Calculated properties

bare Mo(110) slab, C atom (in C8H21N2Si; bonded to 3 H and C; one of 6 alike) of reacted SiH2(NHtBu)2 (split into C8H21N2Si (on Mo) and H (on Mo)), coverage = 0.65/nm2
functional: PBEsol ΔSCF on r2SCAN+rVV10 geometries
remark: not checked against measurements; other products may be lower
core-level C 1s binding-energy shift (relative to C bonded to 3 H and C in gaseous SiH2(NHtBu)2, after adding the adsorbate-free surface's work function): -0.85 eV